Computed values

compound	space group	case	functional	remark	highest-frequency Γ mode without LO–TO splitting [cm-1]
O$_8$SeTe$_3$	C2, no. 5	external pressure of 2 GPa	PBEsol	without LO-TO splitting	764